Crystal, Space group, Case, expt., Theory, Computed band gap [eV]
Be3Al2C3, C2/c, no spin, -, r²SCAN+rVV10, 1.58
ScGeBO5, "C2/c, no. 15", -, -, r²SCAN, 4.69
Sr5GeAs2, "P-1, no. 2", -, -, HSE, 0.18
RuSnSi2As5, "Pca2_1, no. 29", -, -, r²SCAN+rVV10, 0.00
Cu2OsTaO6, "R-3, no. 148", -, -, r²SCAN+U, 0.00
SrAlO2F, "P1, no. 1", -, -, r²SCAN, 4.40
In2GeTe4, "P-3, no. 147", -, -, r²SCAN+rVV10, 0.74
MgAg4Bi2, "C2/c, no. 15", -, -, r²SCAN+rVV10, 0.00
CuTe2Cl, "Pcca, no. 54", -, "CuTe2Cl (P21/c): optical gap 1.2 eV (single crystal, 298 K, spectral reflectance)", optB86b-vdW, 0.48
AcPtPO, "I4/mmm, no. 139", without spin polarization, -, r²SCAN+rVV10, 0.00
YMnFeB2, "I-4m2, no. 119", -, -, r²SCAN, 0.00
KCuTe, "P6_3/mmc, no. 194", -, -, HSE, 1.65
K3LiGe2Si2, "Pnma, no. 62", -, -, r²SCAN, 1.62
rhombohedral lanthanum aluminum oxide, "R-3c, no. 167", -, band gap 5.6 eV (perovskite), HSE, 5.48
KBa2Be2(BC4O12)(CO3)2, "C2, no. 5", -, -, HSE, 7.07
Cu2Ge2MoTe5, "P312, no. 149", -, -, r²SCAN+rVV10, 0.00
MgCr(CO3)2, "I4/mcm, no. 140", -, -, r²SCAN+U+rVV10, 3.11
BaFePdAs2, "P3m1, no. 156", -, -, r²SCAN, 0.00
Sr2As3O9I, "P-3, no. 147", -, -, HSE, 3.77
Mg3V2O5, R-3m, -, -, r²SCAN+U, 2.41
Hf2Co3As, "P6_3/mmc, no. 194", -, -, r²SCAN, 0.00
magnesium tetraborate, "P6_122, no. 178", -, -, HSE, 9.20
TaSi, P2/c, -, -, r²SCAN, 0.00
Ti5V14O24, P-3m1, -, -, r²SCAN+U, 1.01